Calculated properties

1. Ta2C in P-3m1, dissolved Ir, rich limits set by the pure elements or spontaneous vacancies, ignoring other compounds: RPBE on r²SCAN geometries (remark: not checked against measurements) equilibrium activation energy of diffusion as an interstitial, from its most stable site (Ta-rich) 6.73 eV, equilibrium activation energy of diffusion as an interstitial, from its most stable site (C-rich) 7.72 eV